First-principles data

[DFT (r2SCAN)] aluminum antimonide in F-43m: calculated E_gap = 1.49 eV [experimental value: band gap = 1.58 eV (zincblende, 300 K)]
[PBE+U] TiO2(B) in C2/m, (100) surface, 17.3 Å film: calculated E_gap = 2.95 eV [experimental value: TiO2 (TiO2 (B), C2/m): band gap = 3.0 eV (n-type)]
[HSE03] ZnCdO2 in P4/mmm: calculated E_gap = 0.69 eV
[PBE0@PBE] GaAl5N6 in P31m: calculated E_gap = 5.60 eV
[PBE0] zinc-blende aluminum phosphide in F-43m: calculated E_gap = 2.96 eV [experimental value: band gap = 2.43 eV (zinc blende, 298 K)]
[DFT (PBEsol)] ruthenium, (10-10) slab, about 7 Å thick, with nickel in place of the outermost ruthenium: calculated E_gap = 0.00 eV
[revPBE+D3(BJ)] InGa2AlS6 in Cm, two-dimensional structure, thickness 1 layer: calculated E_gap = 1.16 eV
[r2SCAN+rVV10] NbMoSe3Te in P3m1: calculated E_gap = 0.00 eV